Simulation summary

[optB88-vdW] cubic IrRhZnAl (space group F-43m, #216): enthalpy of formation = -0.69 eV/atom